Calculated properties

- PbAsO$_2$Cl [P2$_1$2$_1$2$_1$, No. 19]: r²SCAN shifted to the HSE06 gap + SOC onset of direct absorption at 1 per μm 4.00 eV, theoretical onset above band gap 0.08 eV, onset of direct absorption at 10 per μm 4.26 eV, direct absorption at 589 nm 0.00 per μm, efficiency of an ideal solar cell 0.5 μm thick by direct absorption 0.0 %
- cesium hexabromouranate(V) [R-3m, No. 166]: r²SCAN+U shifted to the HSE06 gap onset of direct absorption at 1 per μm 2.81 eV, theoretical onset above band gap 0.07 eV, onset of direct absorption at 10 per μm 3.31 eV, direct absorption at 589 nm 0.00 per μm, efficiency of an ideal solar cell 0.5 μm thick by direct absorption 6.8 %
- PdTl$_2$F$_4$ [I4/mmm, No. 139]: r²SCAN shifted to the HSE06 gap onset of direct absorption at 1 per μm 3.51 eV, theoretical onset above band gap 0.19 eV, onset of direct absorption at 10 per μm 3.54 eV, direct absorption at 589 nm 0.00 per μm, efficiency of an ideal solar cell 0.5 μm thick by direct absorption 1.1 %
- rubidium indium diphosphate [P2$_1$/c, No. 14]: r²SCAN shifted to the HSE06 gap onset of direct absorption at 1 per μm 6.92 eV, theoretical onset above band gap 0.91 eV, onset of direct absorption at 10 per μm 7.67 eV, direct absorption at 589 nm 0.00 per μm, efficiency of an ideal solar cell 0.5 μm thick by direct absorption 0.0 %
- Ga$_2$MnSe$_3$S [P1, No. 1]: r²SCAN shifted to the HSE06 gap onset of direct absorption at 1 per μm 2.93 eV, theoretical onset above band gap 0.09 eV, onset of direct absorption at 10 per μm 3.35 eV, direct absorption at 589 nm 0.00 per μm, efficiency of an ideal solar cell 0.5 μm thick by direct absorption 5.4 %
- LiNa$_2$RbF$_4$ [Cmcm, No. 63]: r²SCAN shifted to the HSE06 gap onset of direct absorption at 1 per μm 8.52 eV, theoretical onset above band gap 0.03 eV, onset of direct absorption at 10 per μm 9.12 eV, direct absorption at 589 nm 0.00 per μm, efficiency of an ideal solar cell 0.5 μm thick by direct absorption 0.0 %
- PH$_2$F$_3$ [Cmc2$_1$, No. 36]: r²SCAN+rVV10 shifted to the HSE06 gap onset of direct absorption at 1 per μm 8.63 eV, theoretical onset above band gap 0.07 eV, onset of direct absorption at 10 per μm 9.27 eV, direct absorption at 589 nm 0.00 per μm, efficiency of an ideal solar cell 0.5 μm thick by direct absorption 0.0 %
- In2PaBr6 [P21/c]: r²SCAN+rVV10 shifted to the HSE06 gap onset of direct absorption at 1 per μm 4.18 eV, theoretical onset above band gap 1.00 eV, onset of direct absorption at 10 per μm 5.37 eV, direct absorption at 589 nm 0.00 per μm, efficiency of an ideal solar cell 0.5 μm thick by direct absorption 0.4 %
- AlHI [P-1]: r²SCAN+rVV10 shifted to the HSE06 gap onset of direct absorption at 1 per μm 3.30 eV, theoretical onset above band gap 0.39 eV, onset of direct absorption at 10 per μm 3.71 eV, direct absorption at 589 nm 0.00 per μm, efficiency of an ideal solar cell 0.5 μm thick by direct absorption 1.9 %
- ZnTlCsF$_4$ [P2$_1$/m, No. 11]: r²SCAN shifted to the HSE06 gap onset of direct absorption at 1 per μm 4.75 eV, theoretical onset above band gap 0.07 eV, onset of direct absorption at 10 per μm 4.95 eV, direct absorption at 589 nm 0.00 per μm, efficiency of an ideal solar cell 0.5 μm thick by direct absorption 0.0 %
- Pb12Ta9O20F29 [I4/m]: r²SCAN shifted to the HSE06 gap onset of direct absorption at 1 per μm 4.79 eV, theoretical onset above band gap 0.73 eV, onset of direct absorption at 10 per μm 5.13 eV, direct absorption at 589 nm 0.00 per μm, efficiency of an ideal solar cell 0.5 μm thick by direct absorption 0.0 %
- MgGaCrO4 [P4122]: r²SCAN+U shifted to the HSE06 gap onset of direct absorption at 1 per μm 5.34 eV, theoretical onset above band gap 0.14 eV, onset of direct absorption at 10 per μm 6.60 eV, direct absorption at 589 nm 0.00 per μm, efficiency of an ideal solar cell 0.5 μm thick by direct absorption 0.0 %
- K$_2$ZrB$_2$O$_6$ [R-3m, No. 166]: r²SCAN shifted to the HSE06 gap onset of direct absorption at 1 per μm 6.26 eV, theoretical onset above band gap 0.96 eV, onset of direct absorption at 10 per μm 6.47 eV, direct absorption at 589 nm 0.00 per μm, efficiency of an ideal solar cell 0.5 μm thick by direct absorption 0.0 %
- BaAs$_3$F$_{15}$ [P2$_1$2$_1$2$_1$, No. 19]: r²SCAN shifted to the HSE06 gap onset of direct absorption at 1 per μm 7.22 eV, theoretical onset above band gap 0.13 eV, onset of direct absorption at 10 per μm 7.32 eV, direct absorption at 589 nm 0.00 per μm, efficiency of an ideal solar cell 0.5 μm thick by direct absorption 0.0 %
- Cr$_2$Tl$_3$NaO$_8$ [P-3m1, No. 164]: r²SCAN shifted to the HSE06 gap onset of direct absorption at 1 per μm 3.51 eV, theoretical onset above band gap 0.19 eV, onset of direct absorption at 10 per μm 3.78 eV, direct absorption at 589 nm 0.00 per μm, efficiency of an ideal solar cell 0.5 μm thick by direct absorption 1.1 %
- KTlSeO4 [Cmcm]: r²SCAN shifted to the HSE06 gap onset of direct absorption at 1 per μm 5.20 eV, theoretical onset above band gap 0.18 eV, onset of direct absorption at 10 per μm 5.22 eV, direct absorption at 589 nm 0.00 per μm, efficiency of an ideal solar cell 0.5 μm thick by direct absorption 0.0 %
- C$_{12}$H$_{16}$Cl$_2$N$_2$O [P-1, No. 2]: r²SCAN+rVV10 shifted to the HSE06 gap onset of direct absorption at 1 per μm 3.48 eV, theoretical onset above band gap 0.12 eV, onset of direct absorption at 10 per μm 4.58 eV, direct absorption at 589 nm 0.00 per μm, efficiency of an ideal solar cell 0.5 μm thick by direct absorption 1.2 %
- CoMgCsH$_6$ [P312, No. 149]: r²SCAN shifted to the HSE06 gap onset of direct absorption at 1 per μm 4.31 eV, theoretical onset above band gap 0.14 eV, onset of direct absorption at 10 per μm 5.65 eV, direct absorption at 589 nm 0.00 per μm, efficiency of an ideal solar cell 0.5 μm thick by direct absorption 0.0 %
- ZnYNaCl$_6$ [P-31c, No. 163]: r²SCAN+rVV10 shifted to the HSE06 gap onset of direct absorption at 1 per μm 6.07 eV, theoretical onset above band gap 0.11 eV, onset of direct absorption at 10 per μm 6.21 eV, direct absorption at 589 nm 0.00 per μm, efficiency of an ideal solar cell 0.5 μm thick by direct absorption 0.0 %
- ZnCoO$_5$P [P-1, No. 2]: r²SCAN+U shifted to the HSE06 gap onset of direct absorption at 1 per μm 3.08 eV, theoretical onset above band gap 0.02 eV, onset of direct absorption at 10 per μm 3.16 eV, direct absorption at 589 nm 0.00 per μm, efficiency of an ideal solar cell 0.5 μm thick by direct absorption 3.6 %
- C$_{12}$H$_{14}$BrNO$_2$ [P2$_1$, No. 4]: r²SCAN+rVV10 shifted to the HSE06 gap onset of direct absorption at 1 per μm 4.09 eV, theoretical onset above band gap 0.12 eV, onset of direct absorption at 10 per μm 4.64 eV, direct absorption at 589 nm 0.00 per μm, efficiency of an ideal solar cell 0.5 μm thick by direct absorption 0.0 %
- C16H13Cl2FN2OS [P-1]: r²SCAN+rVV10 shifted to the HSE06 gap onset of direct absorption at 1 per μm 3.32 eV, theoretical onset above band gap 0.03 eV, onset of direct absorption at 10 per μm 3.32 eV, direct absorption at 589 nm 0.00 per μm, efficiency of an ideal solar cell 0.5 μm thick by direct absorption 2.2 %
- Pb$_3$Se$_2$O$_6$I$_2$ [C2/c, No. 15]: r²SCAN shifted to the HSE06 gap + SOC onset of direct absorption at 1 per μm 3.24 eV, theoretical onset above band gap 0.08 eV, onset of direct absorption at 10 per μm 3.49 eV, direct absorption at 589 nm 0.00 per μm, efficiency of an ideal solar cell 0.5 μm thick by direct absorption 2.5 %
- CoZnLi$_2$F$_6$ [R3, No. 146]: r²SCAN+U shifted to the HSE06 gap onset of direct absorption at 1 per μm 6.31 eV, theoretical onset above band gap 1.08 eV, onset of direct absorption at 10 per μm 7.99 eV, direct absorption at 589 nm 0.00 per μm, efficiency of an ideal solar cell 0.5 μm thick by direct absorption 0.0 %
- Ba3InCl3F6 [P63/m]: r²SCAN shifted to the HSE06 gap onset of direct absorption at 1 per μm 5.94 eV, theoretical onset above band gap 0.20 eV, onset of direct absorption at 10 per μm 6.41 eV, direct absorption at 589 nm 0.00 per μm, efficiency of an ideal solar cell 0.5 μm thick by direct absorption 0.0 %
- KGeNbO5 [C2/c]: r²SCAN shifted to the HSE06 gap onset of direct absorption at 1 per μm 4.71 eV, theoretical onset above band gap 0.32 eV, onset of direct absorption at 10 per μm 5.01 eV, direct absorption at 589 nm 0.00 per μm, efficiency of an ideal solar cell 0.5 μm thick by direct absorption 0.0 %
- VZrSi$_2$O$_7$ [C2, No. 5]: r²SCAN+U shifted to the HSE06 gap onset of direct absorption at 1 per μm 3.22 eV, theoretical onset above band gap 0.15 eV, onset of direct absorption at 10 per μm 3.36 eV, direct absorption at 589 nm 0.00 per μm, efficiency of an ideal solar cell 0.5 μm thick by direct absorption 2.6 %
- CuCaNaF$_6$ [P-31c, No. 163]: r²SCAN shifted to the HSE06 gap onset of direct absorption at 1 per μm 4.31 eV, theoretical onset above band gap 0.13 eV, onset of direct absorption at 10 per μm 4.37 eV, direct absorption at 589 nm 0.00 per μm, efficiency of an ideal solar cell 0.5 μm thick by direct absorption 0.0 %
- In$_2$MgPbBr$_6$ [R3, No. 146]: r²SCAN+rVV10 shifted to the HSE06 gap onset of direct absorption at 1 per μm 3.59 eV, theoretical onset above band gap 0.12 eV, onset of direct absorption at 10 per μm 3.94 eV, direct absorption at 589 nm 0.00 per μm, efficiency of an ideal solar cell 0.5 μm thick by direct absorption 0.9 %
- Au$_2$KF$_7$ [C2/c, No. 15]: r²SCAN shifted to the HSE06 gap onset of direct absorption at 1 per μm 4.23 eV, theoretical onset above band gap 0.14 eV, onset of direct absorption at 10 per μm 4.79 eV, direct absorption at 589 nm 0.00 per μm, efficiency of an ideal solar cell 0.5 μm thick by direct absorption 0.0 %
- NaMg$_2$(SO$_3$)$_2$(OH)·H$_2$O [P-1, No. 2]: r²SCAN+rVV10 shifted to the HSE06 gap onset of direct absorption at 1 per μm 6.64 eV, theoretical onset above band gap 0.16 eV, onset of direct absorption at 10 per μm 7.08 eV, direct absorption at 589 nm 0.00 per μm, efficiency of an ideal solar cell 0.5 μm thick by direct absorption 0.0 %
- Cs$_4$HBr$_2$Cl [P2/m, No. 10]: r²SCAN+rVV10 shifted to the HSE06 gap onset of direct absorption at 1 per μm 4.56 eV, theoretical onset above band gap 0.20 eV, onset of direct absorption at 10 per μm 4.80 eV, direct absorption at 589 nm 0.00 per μm, efficiency of an ideal solar cell 0.5 μm thick by direct absorption 0.0 %